Simulation summary

- orthorhombic AlBrH (space group Immm), in the TlHBr lattice: GAM one-third of the trace of the high-frequency dielectric tensor 3.648, static refractive index n(0) averaged over directions 1.910
- orthorhombic Al$_{2}$PSb (space group Pmc2$_{1}$): DFT (PBEsol) (remark: doubtful) one-third of the trace of the high-frequency dielectric tensor 10.45, static refractive index n(0) averaged over directions 3.233